Simulation summary

At the r²SCAN + T-matrix and Boltzmann transport level, Er on Si's site in 4H-SiC (P63mc) (4H polytype, quasi-cubic (k) Si site, charge -1, no free-carrier scattering, 1e20 defects/cm³, averaged over directions) (remark: this method missed its lab check on dopants that give free carriers; the defect's scattering is probably a little low) shows a relative decrease in lattice thermal conductivity κ_L at 300 K of 69 % and a defect contribution to the thermal resistivity at 300 K of 5.2 m K/kW.